DFT results

r²SCAN run on film of VPd₃ on InGaAs₂(001) finished: interface energy = 0.52 J/m²
r²SCAN run on film of tantalum carbide on O-terminated diamond(111) finished: interface energy = -4.59 J/m²
r²SCAN run on film of Ir₂Si on 6H-SiC(0001) finished: interface energy = 1.05 J/m²
r²SCAN run on film of Rh₂Si on silicon(110) finished: interface energy = 0.13 J/m²
r²SCAN run on ZrRu on 6H-SiC(000-1) finished: interface energy = 1.79 J/m²
r²SCAN run on film of titanium diboride on CdZnTe₂(001) finished: interface energy = 2.19 J/m²
r²SCAN run on film of lutetium monosilicide on silicon(100), with segregated Ge finished: interface energy = 1.10 J/m²
r²SCAN run on Zr5Si3 on Si(001), with segregated F finished: interface energy = 0.22 J/m²
r²SCAN run on ZrPd3 on Si(111) finished: interface energy = 0.75 J/m²
r²SCAN run on film of dimolybdenum carbide on zinc sulfide (001) finished: interface energy = 1.41 J/m²
r²SCAN run on film of Pt₃Sn on aluminum nitride (0001̄) finished: interface energy = 1.71 J/m²
r²SCAN run on film of niobium dihydride on AlGaN₂(0001) finished: interface energy = -0.30 J/m²